Task: estimate the WC result for rhombohedral Al6N5Sb (R3).
Answer: calculated band-gap energy 1.23 eV

Task: estimate the DFT-r2SCAN result for rhombohedral Nb4W2PtCu (R-3m).
Answer: calculated band-gap energy 0.00 eV